First-principles data

GGA-PBE run on Ru₃Ga(0001) surface (P6₃/mmc, no. 194), 6.5-Å-thick slab finished: net moment = 0.1 μB per atom
GGA-PBE run on MnNiTe2 (P-3m1), (10-10) surface, 10.5 Å film finished: work function = 4.7 eV